Task: estimate the DFT-PBEsol result for Cl at the bcc W Σ5 (310)[001] symmetric tilt GB (0.79 nm² per solute atom) (remark: the same calculation in r2SCAN missed its lab check).
Answer: ΔE_seg for the most stable segregation site, bulk W substitutional reference (negative = attractive) -2.04 eV